Calculated properties

When ScNi2Al3 (space group P6_3/mmc) is calculated with r2SCAN meta-GGA, the lattice constant a is 4.038 Å and the lattice constant c is 12.50 Å.
We ran HISS+SOC on the Ba2Se3 (110) surface (space group I4_1md) (10.7 Å film) and found that its calculated band gap is 2.35 eV.